Calculated properties

DFT (PBEsol) run on chalcopyrite zinc germanium phosphide (remark: doubtful: it includes the strain energy of another functional's geometry) finished: ΔEf = -0.21 eV/atom; vs experiment: formation enthalpy = -96.7 kJ/mol
PET-OMat-S (machine-learned potential) run on BiSbTe3, neutral tellurium vacancy defect (v_{Te}) (next to 1 Bi and 2 Sb) in a sheet, 20-atom cell, chemical potentials of the pure elements finished: defect formation enthalpy ΔHf = 1.39 eV
r²SCAN+rVV10 run on PdTa2S4Se2 (Cm, no. 8), 2D sheet, 2-layer (remark: doubtful) finished: E_vac − EF = 5.37 eV
r2SCAN meta-GGA run on ordered GaAs0.2Sb0.8 (Cm, no. 8) finished: mean Ga–neighbor distance (4 nearest neighbors) = 2.617 Å
HSE06 hybrid DFT run on ordered In0.75Ga0.25Sb (P-43m, no. 215) (remark: doubtful: it includes the strain energy of another functional's geometry) finished: mixing energy relative to InSb and GaSb in the F-43m structure = 11.35 meV atom⁻¹
r2SCAN meta-GGA run on ordered Hf0.25Zr0.25Ti0.5O2 (Imm2, no. 44), (010) surface, film 10.1 angstroms in thickness finished: mean nearest-neighbour (NN) spacing = 1.918 Å, distance between the top and bottom atomic planes of the slab = 9.320 Å, shortest interatomic distance d_min = 1.756 Å
DFT (PBEsol) run on In3Sr (P63/mmc), (0001) surface, 5.0 Å film finished: E_vac − EF = 3.48 eV
DFT (PBE) run on AlGaAs2 (I-4m2), Te substituting for As (next to 2 Al and 2 Ga), 1 in 16 (remark: doubtful: it includes the strain energy of another functional's geometry) finished: substitutional energy = 1.00 eV
MACE-MPA-0 (machine-learned potential) run on Co10Ag3Pd (Pm, no. 6) finished: polycrystalline transverse sound velocity = 2.739 km/s, ΘD (elastic) = 388.2 K
DFT (PBE) run on SrPbNb2O6 (P4/mmm, no. 123), indium replacing lead (In_{Pb}), 1 in every 4 substituted finished: a-axis length = 4.064 Å, length of lattice vector c = 8.156 Å, ⟨d⟩ from the doped site to its 12 NNs = 2.955 Å, lattice volume change on a per-atom basis = -0.225 %
DFT (PBEsol) run on ordered In0.5Sc0.5N (Cm, no. 8) finished: a-axis length = 12.46 Å, lattice constant b = 3.539 Å, length of lattice vector c = 8.220 Å
DFT (PBEsol) run on SrCdZnAs2 (P3m1, no. 156) finished: a-axis length = 4.320 Å, length of lattice vector c = 7.270 Å, density = 5.869 g/cc, mean nearest-neighbour (NN) spacing = 2.722 Å, shortest interatomic distance d_min = 2.616 Å
DFT (PBE) run on face-centered cubic zirconium, (111) surface, film 7.7 angstroms in thickness finished: E_vac − EF = 4.30 eV; vs experiment: Zr (P63/mmc): work function = 4.21 eV (polycrystal, thermionic)
r2SCAN meta-GGA run on TiNiGe2 (Pmn2_1, no. 31), (100) surface, film 9.7 angstroms in thickness finished: surface formation energy = 1.21 J m⁻²
DFT-LDA run on MgZnSe2 (R3m), (11-20) surface, 8.3 Å film finished: ionisation energy = 6.06 eV
DFT (PBE) run on KNa2Cl3 (Immm, no. 71) finished: hole eff. mass (directional harmonic avg.) = 1.489 m₀